DFT results

HSE06 on r2SCAN geometries predicts that a Ga atom (bonded to 5 O; 3.92 Å from the defect) at an O vacancy holding one H (charge +1; as H on metal; the missing O was bonded to 3 Ga; nearest metals Ga at 1.9 Å, Ga at 2.2 Å, Ga at 2.3 Å, Ga at 3.3 Å and Ga at 3.7 Å) in Ga$_{2}$O$_{3}$ in the amorphous phase (remark: such values missed their lab check; a learned potential made the glass) has a ⁷¹Ga C_Q of -28.6 MHz.

LAK on r2SCAN geometries gives a Ga atom (bonded to 5 O; 3.68 Å from the defect) at an O vacancy (charge 0; the missing O was bonded to 1 Ga and 3 Zn; nearest metals Ga at 1.5 Å, Zn at 1.5 Å, Zn at 2.6 Å, Zn at 2.7 Å and Ga at 3.6 Å) in InGaZnO$_{4}$ in the amorphous phase (remark: such values missed their lab check; a learned potential made the glass) a ⁷¹Ga C_Q of 6.7 MHz.